Simulation summary

antiperovskite OPbSr<sub>3</sub> (Pm-3m, No. 221) by r2SCAN+rVV10 → permittivity at 633 nm (ε1) 8.5, permittivity at 633 nm (ε2) 9.0
Zr2TaPd (P4/mmm) by DFT (r2SCAN) → permittivity at 633 nm (ε1) -7.3, permittivity at 633 nm (ε2) 23
La<sub>2</sub>SSe (Pmmn, No. 59) by r2SCAN+rVV10 → permittivity at 633 nm (ε1) -2.4, permittivity at 633 nm (ε2) 2.1
Ni<sub>3</sub>Rh (C2/m, No. 12) by DFT (r2SCAN) → permittivity at 633 nm (ε1) -15, permittivity at 633 nm (ε2) 28